{"formula": "tetragonal Zr2PtAg", "sg": "No. 123", "xc": "PET-OMat-S (machine-learned potential)", "C44 [GPa]": 27.43, "VRH Poisson's ratio": 0.439}